We ran DFT-PBE on O6 Si2 Sn1 in C222, #21 (-2.4% axial strain in the [010] direction) and found that its theoretical band gap E_g is 3.51 eV.
We ran DFT-r2SCAN on L12 PtNi3 in Pm-3m, #221 (at 8 GPa) and found that its theoretical band gap E_g is 0.00 eV.
When a sheet of Ga6Te3Se2S is calculated with PBE0, the theoretical band gap E_g is 2.49 eV.
We ran DFT-HSE06 on Cd1 Hg1 Se2 in P3m1, #156 and found that its theoretical band gap E_g is 0.63 eV.
We ran r2SCAN+rVV10 on a sheet of O4 Sn3 Zn1 (+1.5% in-plane biaxial strain) and found that its theoretical band gap E_g is 2.87 eV.
When AuF (gold monofluoride) in I4/mmm, #139 is calculated with rev-vdW-DF2, the theoretical band gap E_g is 0.00 eV.
We ran DFT-PBEsol on Hf1 O8 Si2 Sn1 in Imm2, #44 and found that its theoretical band gap E_g is 2.85 eV.
We ran DFT-r2SCAN on rutile nickelous fluoride in P42/mnm, #136 (biaxially strained by -1.6% in the (001) plane) (remark: doubtful) and found that its theoretical band gap E_g is 3.02 eV. In experiments on unstrained NiF2 (P42/mnm), the band gap is 9.0 eV.